We ran r2SCAN meta-GGA on Sc6GeS4 (space group Cmcm, #63) and found that its volume per atom is 18.8 Å³/atom.
We ran r2SCAN meta-GGA on MgRuIrSn (space group F-43m, #216) and found that its volume per atom is 15.5 Å³/atom.